Calculated properties

We ran r2SCAN+rVV10 on hydroxylated h-La2O3(0001) (rearranged, surface OH) after OH → Br substitution at 0.8 nm⁻² (simulation cell with a 1.20 nm² cross-section parallel to the surface) and found that its Q_Bader (mean, before modification) of surface La that ends up bonded to 1 added Br is 2.17 e, its mean Bader charge of surface La bonded to 1 added Br, after modification is 2.13 e, its mean d(La–O) of intact back bonds, pre-modification, surface La receiving 1 added Br is 2.511 angstrom and its mean bond distance from surface La carrying 1 added Br to its back-bonded O neighbors, intact bonds, after modification is 2.487 angstrom.
When the surface of amorphous InGaZnO4, initially clean, on which O atoms at an areal density of 7.7 nm⁻² have each been replaced with 2 Cl (simulation cell with a 1.16 nm² cross-section parallel to the surface) is calculated with r2SCAN+rVV10 (remark: a rebuilt layer, which a real surface needn't reach; one patch of a glass that a learned potential made), the average Bader charge before modification on lifted surface Zn bonded to 4 added Cl is 1.28 e and the mean Bader charge of lifted surface Zn bonded to 4 Cl from the added atoms, after modification is 1.19 e.
When initially bare monoclinic HfO2(-111), after adsorbing 5.3 HCl per nm² (1.31 nm² cell) is calculated with r2SCAN+rVV10 (remark: a rebuilt layer, which a real surface needn't reach), the Q_Bader (mean, before modification) of surface Hf that ends up bonded to 1 added Cl is 2.69 e, the mean Bader charge of surface Hf bonded to 1 added Cl, after modification is 2.69 e, the mean d(Hf–O) of intact back bonds, pre-modification, surface Hf receiving 1 added Cl is 2.154 angstrom and the mean bond distance from surface Hf carrying 1 added Cl to its back-bonded O neighbors, intact bonds, after modification is 2.131 angstrom.
We ran r2SCAN+rVV10 on AlN(10-10), with one NH2 on each top Al and one H on each top N, after adsorbing 6.5 HCl per nm² (simulation cell with a 0.93 nm² cross-section parallel to the surface) and found that its Q_Bader (mean, before modification) of surface Al that ends up bonded to 1 added Cl is 2.51 e, its mean Bader charge of surface Al bonded to 1 added Cl, after modification is 2.49 e, its mean d(Al–N) of intact back bonds, pre-modification, surface Al receiving 1 added Cl is 1.898 angstrom and its mean bond distance from surface Al carrying 1 added Cl to its back-bonded N neighbors, intact bonds, after modification is 1.881 angstrom.
When the initially clean (100) surface of TiN after 1.4 N per nm² have each been replaced by 2 O (simulation cell with a 0.71 nm² cross-section parallel to the surface) is calculated with r2SCAN+rVV10 (remark: a rebuilt layer, which a real surface needn't reach), the Q_Bader (mean, before modification) of surface Ti that ends up bonded to 1 added O is 1.83 e, the mean Bader charge of surface Ti bonded to 1 added O, after modification is 1.85 e, the mean d(Ti–N) of intact back bonds, pre-modification, surface Ti receiving 1 added O is 2.093 angstrom and the mean bond distance from surface Ti carrying 1 added O to its back-bonded N neighbors, intact bonds, after modification is 2.067 angstrom.
When bare InP(110) following hydrogen adsorption, 5.4 × 10¹⁴ cm⁻² H added (simulation cell with a 1.47 nm² cross-section parallel to the surface) is calculated with r2SCAN+rVV10, the Q_Bader (mean, before modification) of surface P that ends up bonded to 1 added H is -0.82 e, the mean Bader charge of surface P bonded to 1 added H, after modification is -0.16 e, the mean d(P–In) of intact back bonds, pre-modification, surface P receiving 1 added H is 2.528 angstrom and the mean bond distance from surface P carrying 1 added H to its back-bonded In neighbors, intact bonds, after modification is 2.595 angstrom.
We ran r2SCAN+rVV10 on initially bare wurtzite ZnO(10-10), after adsorbing 1.5 HCl per nm² (1.34 nm² cell) and found that its Q_Bader (mean, before modification) of surface O that ends up bonded to 1 added H is -1.24 e, its mean Bader charge of surface O bonded to 1 added H, after modification is -1.27 e, its mean d(O–Zn) of intact back bonds, pre-modification, surface O receiving 1 added H is 1.885 angstrom and its mean bond distance from surface O carrying 1 added H to its back-bonded Zn neighbors, intact bonds, after modification is 2.009 angstrom.
When bare NiAl(110) following hydrogen adsorption, 26.0 × 10¹⁴ cm⁻² H added (simulation cell with a 0.92 nm² cross-section parallel to the surface) is calculated with r2SCAN+rVV10 (remark: a rebuilt layer, which a real surface needn't reach), the Q_Bader (mean, before modification) of surface Ni that ends up bonded to 1 added H is -1.76 e, the mean Bader charge of surface Ni bonded to 1 added H, after modification is -1.62 e, the mean d(Ni–Al) of intact back bonds, pre-modification, surface Ni receiving 1 added H is 2.480 angstrom and the mean bond distance from surface Ni carrying 1 added H to its back-bonded Al neighbors, intact bonds, after modification is 2.477 angstrom.
We ran r2SCAN+rVV10 on initially bare Si0.5Ge0.5(100), with buckled dimers (p(2×2)), after adsorbing 8.2 Br per nm² (simulation cell with a 1.23 nm² cross-section parallel to the surface) (remark: a rebuilt layer, which a real surface needn't reach; one random arrangement of the alloy) and found that its Q_Bader (mean, before modification) of surface Si that ends up bonded to 1 added Br is -0.03 e, its mean Bader charge of surface Si bonded to 1 added Br, after modification is 0.76 e, its bond distance before modification, averaged over the intact back bonds to the Ge and Si neighbors of surface Si that goes on to bind 1 added Br is 2.341 angstrom and its bond distance averaged over the intact back bonds from surface Si carrying 1 added Br to its Ge and Si neighbors, after modification is 2.383 angstrom.
When a rearranged configuration of a-SiO2 with free surface OH after HF adsorption at 4.1 molecules/nm² (simulation cell with a 1.45 nm² cross-section parallel to the surface) is calculated with r2SCAN+rVV10 (remark: a rebuilt layer, which a real surface needn't reach; one patch of a glass that a learned potential made), the Q_Bader (mean, before modification) of surface O that ends up bonded to 1 added H is -1.67 e, the mean Bader charge of surface O bonded to 1 added H, after modification is -1.47 e, the mean d(O–Si) of intact back bonds, pre-modification, surface O receiving 1 added H is 1.641 angstrom and the mean bond distance from surface O carrying 1 added H to its back-bonded Si neighbors, intact bonds, after modification is 1.623 angstrom.
We ran r2SCAN+rVV10 on O-adsorbed Ge(100) (θ = 12.5 O/nm², clean starting surface: p(2×2), buckled dimers) (simulation cell with a 1.28 nm² cross-section parallel to the surface) (remark: a rebuilt layer, which a real surface needn't reach) and found that its average Bader charge before modification on lifted surface Ge bonded to 2 added O is 0.03 e and its mean Bader charge of lifted surface Ge bonded to 2 O from the added atoms, after modification is 1.33 e.
When hydroxylated α-Al2O3(0001) with 15.3 bridging OH/nm², after substitution of 15.3 OH/nm² by Cl (simulation cell with a 1.37 nm² cross-section parallel to the surface) is calculated with r2SCAN+rVV10 (remark: a rebuilt layer, which a real surface needn't reach), the average Bader charge before modification on lifted surface Al bonded to 5 added Cl is 2.60 e and the mean Bader charge of lifted surface Al bonded to 5 Cl from the added atoms, after modification is 2.48 e.
When (2×1)-reconstructed Si(100) carrying one H on every dimer atom and 3.4 adsorbed HCl/nm² (simulation cell with a 1.18 nm² cross-section parallel to the surface) is calculated with r2SCAN+rVV10 (remark: a rebuilt layer, which a real surface needn't reach), the average Bader charge before modification on lifted surface Si bonded to 3 added Cl is 0.68 e, the mean Bader charge of lifted surface Si bonded to 3 Cl from the added atoms, after modification is 1.88 e, the Si–Si distance prior to modification, averaged over the intact back bonds of a lifted surface Si that ends up bound to 3 added Cl is 2.408 angstrom and the final (post-modification) average length of the surviving Si–Si back bonds of a lifted surface Si that has gained 3 Cl from the added atoms is 2.349 angstrom.
When initially bare monoclinic ZrO2(-111), after replacing 10.5 O per nm² by S (1.33 nm² cell) is calculated with r2SCAN+rVV10 (remark: a rebuilt layer, which a real surface needn't reach), the average Bader charge before modification on lifted surface Zr bonded to 5 added S is 2.65 e and the mean Bader charge of lifted surface Zr bonded to 5 S from the added atoms, after modification is 2.13 e.
When the previously adsorbate-free (110) face of rutile-structure TiO2 loaded with 5.2 HF per square nanometer (simulation cell with a 1.15 nm² cross-section parallel to the surface) is calculated with r2SCAN+rVV10 (remark: a rebuilt layer, which a real surface needn't reach; sensitive to the slab's thickness), the Q_Bader (mean, before modification) of surface Ti that ends up bonded to 1 added F is 2.33 e, the mean Bader charge of surface Ti bonded to 1 added F, after modification is 2.38 e, the mean d(Ti–O) of intact back bonds, pre-modification, surface Ti receiving 1 added F is 1.978 angstrom and the mean bond distance from surface Ti carrying 1 added F to its back-bonded O neighbors, intact bonds, after modification is 1.954 angstrom.
When S-covered Mo(110) at a coverage of 3.6 S atoms/nm², starting from the clean surface (simulation cell with a 0.84 nm² cross-section parallel to the surface) is calculated with r2SCAN+rVV10, the Q_Bader (mean, before modification) of surface Mo that ends up bonded to 1 added S is -0.07 e, the mean Bader charge of surface Mo bonded to 1 added S, after modification is 0.16 e, the avg. Mo-Mo back bond length, surface before modification, intact bonds, surface Mo with 1 added S is 2.695 angstrom and the avg. Mo-Mo back bond length, modified surface, intact bonds, surface Mo with 1 added S is 2.707 angstrom.